DFT results

Q: What does DFT-HSE06 give for Zn_Hf near the a-HfO2/a-In3GaZn2O8 interface (1.7 Å into the amorphous HfO2 from interface 2, at a site bonded to 6 O) (remark: one site in one model; this method missed its lab check)?
A: The isotropic HFCC (17O) of the atom with the largest spin population, charge state -1 is -55.2 MHz.